First-principles data

| Formula | Symmetry | Method | Result |
|---|---|---|---|
| ilmenite-type MgSnO3 | R-3 | r²SCAN | upper limit of the phonon spectrum 693 cm⁻¹; highest longitudinal-optic mode frequency at the Brillouin zone centre 693 cm⁻¹; average phonon frequency 382 cm⁻¹; ΘD from the first moment of the phonon DOS 733 K; max. phononic bandgap width 0 cm⁻¹; zero-point energy (ZPE) 71.1 meV atom⁻¹ |
| In2MoSbO8 | Cmmm | r2SCAN+U | upper limit of the phonon spectrum 813 cm⁻¹; highest longitudinal-optic mode frequency at the Brillouin zone centre 805 cm⁻¹; average phonon frequency 372 cm⁻¹; ΘD from the first moment of the phonon DOS 714 K; max. phononic bandgap width 0 cm⁻¹; zero-point energy (ZPE) 69.2 meV atom⁻¹ |
| zirconium selenide (ZrSe2) | P2_1/m | r²SCAN | upper limit of the phonon spectrum 261 cm⁻¹; highest longitudinal-optic mode frequency at the Brillouin zone centre 261 cm⁻¹; average phonon frequency 153 cm⁻¹; ΘD from the first moment of the phonon DOS 293 K; max. phononic bandgap width 0 cm⁻¹; zero-point energy (ZPE) 28.4 meV atom⁻¹ |
| lead telluride (PbTe2) | Pa-3 | r2SCAN+rVV10 | upper limit of the phonon spectrum 183 cm⁻¹; average phonon frequency 76 cm⁻¹; ΘD from the first moment of the phonon DOS 146 K; max. phononic bandgap width 73 cm⁻¹; zero-point energy (ZPE) 14.1 meV atom⁻¹; specific heat at constant volume at 298 K 0.159 J/(g K) |